YbCu3Mn4O12 [Im-3]
functional: r2SCAN+U
ħω_p: 1.59 eV
r.m.s. Fermi speed: 1.57 ×10⁵ m/s
ρλ: 42.2 ×10⁻¹⁶ Ω m²
current spin polarisation P: 100 %

tungsten tetrachloride (WCl4) [P-1, #2]
functional: r2SCAN+U+rVV10
density of states effective mass for electrons: 7.3 m₀
conduction band effective density of states Nc at 300 K: 5e+20 cm⁻³
CB1–CB2 separation within the CBM spin channel: 0.11 eV
mh*: 10 m₀
hole density-of-states effective mass: 10 m₀
Nv at 300 K: 7.9e+20 cm⁻³